{"formula": "gas-phase reaction As(hmds)3 → As(hmds)2 + hmds", "case": "hmds: bis(trimethylsilyl)amido", "xc": "ωB97M(2)//PBE0-D3(BJ)", "remark": "not checked against measurements", "enthalpy of bond dissociation at 298 K [kJ mol⁻¹]": 246.8}
{"formula": "the gas-phase reaction Ge(NMe2)3(OH) → Ge(NMe2)2(OH) + NMe2", "xc": "ωB97M(2)//PBE0-D3(BJ)", "remark": "not checked against measurements", "enthalpy of bond dissociation at 298 K [kJ mol⁻¹]": 316.7}
{"formula": "gas-phase reaction SnF4 → SnF3 + F", "xc": "ωB97M-V//PBE0-D3(BJ)", "enthalpy of bond dissociation at 298 K [kJ mol⁻¹]": 442.3, "free energy change ΔG for the reaction at 298 K, 1 bar [kJ mol⁻¹]": 398, "free energy change ΔG for the reaction at 500 K, 1 bar [kJ mol⁻¹]": 367, "free energy change ΔG for the reaction at 700 K, 1 bar [kJ mol⁻¹]": 336}
{"formula": "gas-phase reaction SiF3Br → SiF2Br + F", "xc": "r2SCAN-D4//PBE0-D3(BJ)", "enthalpy of bond dissociation at 298 K [kJ mol⁻¹]": 645.4}
{"formula": "gas-phase reaction SeH(hmds) → SeH + hmds", "case": "hmds: bis(trimethylsilyl)amido", "xc": "CCSD(T)//PBE0-D3(BJ)", "remark": "not checked against measurements", "enthalpy of bond dissociation at 298 K [kJ mol⁻¹]": 256.2}
{"formula": "gas-phase reaction TeCl(NH2) → TeCl + NH2", "xc": "ωB97M(2)//PBE0-D3(BJ)", "remark": "not checked against measurements; spin-orbit coupling is treated only roughly", "enthalpy of bond dissociation at 298 K [kJ mol⁻¹]": 240.5}
{"formula": "gas-phase reaction GeMeCl3 → GeCl3 + Me", "xc": "r2SCAN-D4//PBE0-D3(BJ)", "enthalpy of bond dissociation at 298 K [kJ mol⁻¹]": 300.6}
{"formula": "gas-phase reaction CoCl2(tmeda) → CoCl(tmeda) + Cl", "case": "tmeda: tetramethylethylenediamine", "xc": "ωB97M-V//PBE0-D3(BJ)", "enthalpy of bond dissociation at 298 K [kJ mol⁻¹]": 418.0, "free energy change ΔG for the reaction at 298 K, 1 bar [kJ mol⁻¹]": 376, "free energy change ΔG for the reaction at 500 K, 1 bar [kJ mol⁻¹]": 348, "free energy change ΔG for the reaction at 700 K, 1 bar [kJ mol⁻¹]": 319}
{"formula": "gas-phase reaction Ti(C5Me5)I3 → Ti(C5Me5)I2 + I", "xc": "PBE0-D3(BJ)", "remark": "the functionals disagree widely", "enthalpy of bond dissociation at 298 K [kJ mol⁻¹]": 219.6, "reaction entropy change at 298 K, 1 bar [J/(mol K)]": 156}
{"formula": "the gas-phase reaction GeEtCl3 → GeCl3 + Et", "xc": "ωB97M(2)//PBE0-D3(BJ)", "enthalpy of bond dissociation at 298 K [kJ mol⁻¹]": 329.3}
{"formula": "gas-phase reaction ZnCl(NEtMe) → ZnCl + NEtMe", "xc": "ωB97M-V//PBE0-D3(BJ)", "remark": "not checked against measurements", "enthalpy of bond dissociation at 298 K [kJ mol⁻¹]": 281.4, "free energy change ΔG for the reaction at 298 K, 1 bar [kJ mol⁻¹]": 232, "free energy change ΔG for the reaction at 500 K, 1 bar [kJ mol⁻¹]": 197, "free energy change ΔG for the reaction at 700 K, 1 bar [kJ mol⁻¹]": 162}
{"formula": "gas-phase reaction TaH5 → TaH4 + H", "xc": "ωB97M-V//PBE0-D3(BJ)", "remark": "not checked against measurements", "enthalpy of bond dissociation at 298 K [kJ mol⁻¹]": 258.7, "free energy change ΔG for the reaction at 298 K, 1 bar [kJ mol⁻¹]": 227, "free energy change ΔG for the reaction at 500 K, 1 bar [kJ mol⁻¹]": 205, "free energy change ΔG for the reaction at 700 K, 1 bar [kJ mol⁻¹]": 182}
{"formula": "the gas-phase reaction AlMe2(OH) → AlMe(OH) + Me", "xc": "PBE0-D3(BJ)", "remark": "not checked against measurements", "enthalpy of bond dissociation at 298 K [kJ mol⁻¹]": 330.7, "reaction entropy change at 298 K, 1 bar [J/(mol K)]": 147}
{"formula": "gas-phase reaction La(nacnac)3 → La(nacnac)2 + nacnac", "case": "nacnac: N,N'-dimethyl-2,4-pentanediiminato", "xc": "ωB97M(2)//PBE0-D3(BJ)", "remark": "not checked against measurements; the functionals disagree widely", "enthalpy of bond dissociation at 298 K [kJ mol⁻¹]": 455.8}
{"formula": "the gas-phase reaction In(OH)2 → In(OH) + OH", "xc": "ωB97M(2)//PBE0-D3(BJ)", "remark": "not checked against measurements", "enthalpy of bond dissociation at 298 K [kJ mol⁻¹]": 174.6}
{"formula": "the gas-phase reaction Ge(OEt)2 → Ge(OEt) + OEt", "xc": "r2SCAN-D4//PBE0-D3(BJ)", "remark": "not checked against measurements", "enthalpy of bond dissociation at 298 K [kJ mol⁻¹]": 368.2}
{"formula": "the gas-phase reaction Cu(acac)(SMe2) → Cu(acac) + Me2S", "case": "acac: acetylacetonato", "xc": "ωB97M-V//PBE0-D3(BJ)", "remark": "this method missed its lab check", "enthalpy of bond dissociation at 298 K [kJ mol⁻¹]": 120.0, "free energy change ΔG for the reaction at 298 K, 1 bar [kJ mol⁻¹]": 75, "free energy change ΔG for the reaction at 500 K, 1 bar [kJ mol⁻¹]": 43, "free energy change ΔG for the reaction at 700 K, 1 bar [kJ mol⁻¹]": 10}
{"formula": "gas-phase reaction ZnCl(OtBu) → Zn(OtBu) + Cl", "xc": "ωB97M(2)//PBE0-D3(BJ)", "enthalpy of bond dissociation at 298 K [kJ mol⁻¹]": 437.6}
{"formula": "the gas-phase reaction SiCpCl3 → SiCpCl2 + Cl", "xc": "PBE0-D3(BJ)", "enthalpy of bond dissociation at 298 K [kJ mol⁻¹]": 452.1, "reaction entropy change at 298 K, 1 bar [J/(mol K)]": 145}
{"formula": "the gas-phase reaction SiF3 → SiF2 + F", "xc": "ωB97M(2)//PBE0-D3(BJ)", "enthalpy of bond dissociation at 298 K [kJ mol⁻¹]": 423.6}
{"formula": "the gas-phase reaction W(CO)5(py) → W(CO)4(py) + CO", "case": "py: pyridine", "xc": "CCSD(T)//PBE0-D3(BJ)", "enthalpy of bond dissociation at 298 K [kJ mol⁻¹]": 165.3}
{"formula": "gas-phase reaction SeMeBr → SeMe + Br", "xc": "ωB97M(2)//PBE0-D3(BJ)", "enthalpy of bond dissociation at 298 K [kJ mol⁻¹]": 214.7}
{"formula": "gas-phase reaction Hf(OMe)3(OEt) → Hf(OMe)3 + OEt", "xc": "ωB97M(2)//PBE0-D3(BJ)", "remark": "not checked against measurements", "enthalpy of bond dissociation at 298 K [kJ mol⁻¹]": 486.7}
{"formula": "gas-phase reaction ReCp(C2H4)(CO)2 → ReCp(C2H4)(CO) + CO", "xc": "PBE0-D3(BJ)", "remark": "not checked against measurements", "enthalpy of bond dissociation at 298 K [kJ mol⁻¹]": 264.4, "reaction entropy change at 298 K, 1 bar [J/(mol K)]": 159}
{"formula": "the gas-phase reaction MoBr → Mo + Br", "xc": "r2SCAN-D4//PBE0-D3(BJ)", "enthalpy of bond dissociation at 298 K [kJ mol⁻¹]": 311.3}
{"formula": "gas-phase reaction SnCl3(OCH2CF3) → SnCl3 + OCH2CF3", "xc": "CCSD(T)//PBE0-D3(BJ)", "remark": "not checked against measurements", "enthalpy of bond dissociation at 298 K [kJ mol⁻¹]": 320.0}
{"formula": "gas-phase reaction InH2Me → InH2 + Me", "xc": "ωB97M-V//PBE0-D3(BJ)", "remark": "not checked against measurements", "enthalpy of bond dissociation at 298 K [kJ mol⁻¹]": 272.5, "free energy change ΔG for the reaction at 298 K, 1 bar [kJ mol⁻¹]": 231, "free energy change ΔG for the reaction at 500 K, 1 bar [kJ mol⁻¹]": 202, "free energy change ΔG for the reaction at 700 K, 1 bar [kJ mol⁻¹]": 173}
{"formula": "the gas-phase reaction Li(mmp) → Li + mmp", "case": "mmp: 1-methoxy-2-methyl-2-propoxo", "xc": "CCSD(T)//PBE0-D3(BJ)", "remark": "not checked against measurements", "enthalpy of bond dissociation at 298 K [kJ mol⁻¹]": 428.4}
{"formula": "gas-phase reaction Ta(OH)5 → Ta(OH)4 + OH", "xc": "ωB97M(2)//PBE0-D3(BJ)", "remark": "not checked against measurements", "enthalpy of bond dissociation at 298 K [kJ mol⁻¹]": 475.1}
{"formula": "gas-phase reaction BMe2(SiH3) → BMe(SiH3) + Me", "xc": "r2SCAN-D4//PBE0-D3(BJ)", "remark": "not checked against measurements", "enthalpy of bond dissociation at 298 K [kJ mol⁻¹]": 386.6}
{"formula": "the gas-phase reaction Ni(CO)3(PEt3) → Ni(CO)2(PEt3) + CO", "xc": "r2SCAN-D4//PBE0-D3(BJ)", "remark": "this method missed its lab check", "enthalpy of bond dissociation at 298 K [kJ mol⁻¹]": 159.4}
{"formula": "the gas-phase reaction GeCpMe3 → GeMe3 + Cp", "xc": "PBE0-D3(BJ)", "remark": "not checked against measurements", "enthalpy of bond dissociation at 298 K [kJ mol⁻¹]": 266.1, "reaction entropy change at 298 K, 1 bar [J/(mol K)]": 188}